First-principles data

According to DD-RSH-CAM with spin-orbit coupling, Ga2SeS2 (Imm2) has a calculated VBM–CBM gap of 2.10 eV.
At the GGA-PBE level, PdPt3 (I4/mmm) shows a calculated VBM–CBM gap of 0.00 eV.
In experiments on MnSe (Fm-3m), the band gap is 2.5 eV (NaCl type). According to HSE06 hybrid DFT, α-MnSe (Fm-3m) has a calculated VBM–CBM gap of 2.31 eV.
At the r2SCAN meta-GGA level, NaBaBO3 (C2/m) shows a calculated VBM–CBM gap of 4.47 eV.